Calculated properties

Q: What does PET-OMat-S (machine-learned potential) give for Ta3S4 (C2/m, #12) (+2% uniaxial deformation along [100])?
A: The V/N is 17.7 Å³ per atom.

Q: What does HSE06@PBE give for BaPbZr2O6 (P4/mmm)?
A: The calculated minimum vertical band gap is 4.927 eV.

Q: What does r2SCAN give for PbGe2 (P3m1, #156)?
A: The calculated bandgap is 0.00 eV.

Task: estimate the PET-OMAD-S+D3(BJ) (machine-learned potential) result for wurtzite CuCl (P63mc, #186) (uniaxial ε_[1-100] = +1.6%, ε⊥ = 0).
Answer: ΔE vs. the undeformed cell 0.947 meV per atom and uniaxial stress (+ tensile, − compressive) 1.127 GPa

When unstrained ZnSe (cubic, F-43m) is measured, the static permittivity is 9.1 (300 K).
Task: estimate the PBEsol result for ZnSe ((001)-plane biaxial strain: +0.5%) (remark: doubtful).
Answer: ε(0) 10.4

Q: What does PBEsol give for cubic perovskite CaCsF3 (Pm-3m, #221) (remark: without LO-TO splitting)?
A: The highest-frequency Γ mode without LO–TO splitting is 367 cm^-1.

Q: What does HSE06@PBE give for KInP2S7 (C2)?
A: The calculated minimum vertical band gap is 3.140 eV.

Task: estimate the HSE06@PBE result for ZnMg3S4 (Pm-3m, #221).
Answer: calculated minimum vertical band gap 1.270 eV